{"formula": "SrPb₂CdF₈", "sg": "#47", "xc": "r2SCAN", "volume per atom [A^3/atom]": 15.9}
{"formula": "SrNb(BO₃)₂", "sg": "#2", "xc": "r2SCAN", "volume per atom [A^3/atom]": 12.0}
{"formula": "SrCa₄InAl₅", "sg": "#187", "xc": "r2SCAN", "volume per atom [A^3/atom]": 26.4}
{"formula": "Ti12PtSn3", "sg": "Pmmm", "xc": "r2SCAN", "volume per atom [A^3/atom]": 17.4}